DFT results

crystal & space group & system & functional & result & measured \\
\hline
InBiS & C2/m, no. 12 & - & HSE06 & calculated smallest direct band-gap energy Eg,dir 0.72 eV & - \\
Ti2MoIr & Fm-3m & (211) surface & r2SCAN & work function φ 3.93 eV & - \\
vanadia & C2/m, no. 12 & - & r2SCAN+rVV10 & D_calc 3.50 g cm⁻³; energy relative to competing phases 15 meV/atom; cohesive energy of the solid 5.94 eV per atom & V2O5 (Pmmn): cohesive energy = 5.68 eV per atom (atomization enthalpy at 298 K, from measured heats, thermochemical cycle); V2O5 (orthorhombic, Pmmn): density = 3.35 g/cm³ (theoretical density) \\
Zn2SrO3 & Cmc21, no. 36 & temperature: 300 & Boltzmann equation in r2SCAN & direction-averaged lattice contribution to the thermal conductivity at 300 K from Boltzmann transport theory at the r2SCAN level 4.44 W/m·K; smallest principal value of the lattice thermal conductivity tensor at 300 K calculated with the r²SCAN functional 3.50 W/m·K; r2SCAN Boltzmann-transport lattice thermal conductivity anisotropy (highest/lowest direction) at 300 K 1.51; mean fractional phonon linewidth at T = 300 K from r²SCAN Boltzmann transport calculations 2.36 %; off-diagonal fraction κOD/κL at 300 K (BTE, r2SCAN) 5.74 % & - \\
zircon-type ZrSiO4 & - & - & an optimally tuned hybrid (PBE-based, with a spin-orbit correction) & calculated optimally tuned hybrid-functional separation between the lowest direct gap and the fundamental gap 0.30 eV & - \\
ReLaN3 & R-3c, no. 167 & - & r2SCAN & D_calc 9.96 g cm⁻³; energy relative to competing phases -92 meV/atom; cohesive energy of the solid 6.11 eV per atom; total density of states (TDOS) at EF 0.21 per eV per atom & - \\
Be2Si2As3P & C2, no. 5 & - & PBEsol, with HSE06's band energies & hole momentum relaxation time 150 fs; μh (best axis, full matrix elements) 850 cm² V⁻¹ s⁻¹; magnitude of the thermoelectric power α for hole doping of 10¹⁸ cm⁻³ within that model 380 μV/K; hole DOS effective mass from the HSE06 band structure 0.54 m0; μ(m*_DOS/m0)^(3/2) for electrons 200 cm² V⁻¹ s⁻¹; μ(m*_DOS/m0)^(3/2) for holes 250 cm² V⁻¹ s⁻¹ & - \\
Ga2InPd7 & I4/mmm, no. 139 & - & r2SCAN+rVV10 & bulk modulus B 159 GPa & - \\
ordered Mg0.5Cd0.5S & P-4m2, no. 115 & - & r2SCAN+rVV10 & magnetic moment per atom 0.00 μB per atom & - \\
AlScMgO4 & R3m, no. 160 & - & DD-r2SCANH & calculated band gap 7.72 eV & - \\
PbBa2O3 & P-1, no. 2 & - & HSE06 & E_form -2.08 eV per atom & - \\
Sr(IO3)2·H2O & P21/c & (100) surface & r2SCAN & surface energy per unit area 0.31 J m-2 & - \\
MgBeSe2 & I-42d & temperature: 300, mass of: Be, mass: 70.0 & Boltzmann equation in the hybrid HSE06, with Be's mass set to 70 & κC/(κP + κC) at T = 300 K (phonon BTE, HSE06, mass substitution on one element) 1.27 %; Γ_4ph/Γ_total of heat-carrying modes (300 K, BTE, HSE06, modified mass for one element) 7.4 %; median mean free path for heat conduction at 300 K from the phonon Boltzmann equation with HSE06 and a modified mass for one element 102.9 nm; κ_lat(300 K) along the a axis from the BTE with HSE06 force constants and mass substitution on one element 14.59 W/m·K; κph,b (300 K, HSE06 BTE, modified mass for one atomic species) 14.59 W/m·K; c-axis κL at 300 K (HSE06, phonon BTE, one element's mass modified) 13.94 W/m·K & - \\
gadolinium bismuthide & Fm-3m, no. 225 & - & r2SCAN & volume 32.5 Å³ per atom & - \\
L12 Fe3Ni & Pm-3m & j: 1.15, double counting: fixed, bands: r2scan, kelvin: 600 & r2SCAN+DMFT at 600 K with J = 1.15 eV and a fixed double counting, paramagnetic, with an assumed rate for phonons & DMFT resistivity in the paramagnetic state at 600 K 102 μΩ cm; paramagnetic DMFT Seebeck coefficient at 600 K -1 μV/K & - \\
orthorhombic copper cadmium germanium sulfide & - & - & r2SCAN+rVV10 & shear elastic modulus 29 GPa; E-modulus 78 GPa & - \\
GaBiSe3 & P21/m, no. 11 & - & r2SCAN+rVV10 & bulk modulus B 25 GPa & - \\
Bi4Mg5Ba & P-3m1, no. 164 & - & Meep, on r2SCAN with the gap of HSE06 & 193 nm extinction ratio as a wire-grid polarizer 7.8 dB; wire-grid transmission for the passed polarisation at 193 nm 26 % & - \\
silver aluminium telluride & I-42d, no. 122 & - & DD-r2SCANH with spin-orbit coupling & DD-r²SCANH direct–fundamental gap difference Eg,dir − Eg 0.00 eV & - \\
Pd3Rb2Se4 & Fddd, no. 70 & - & r2SCAN+rVV10 & bulk modulus B 27 GPa & - \\
Ni3Te2 & P21/m, no. 11 & - & r2SCAN+rVV10 & bulk modulus B 88 GPa & - \\
La2SnS5 & Pbam & - & r2SCAN+rVV10 & volume 22.5 Å³ per atom & - \\
AlFe8 & R-3, no. 148 & - & phonons alone in PBEsol, with the spins held in order, at 300 K & ρph(300 K) 21.32 μΩ cm; phonon-limited electron MFP at 300 K 7.2 nm & - \\
GaPt3B & R32, no. 155 & - & r2SCAN & magnetic moment per atom 0.00 μB per atom & - \\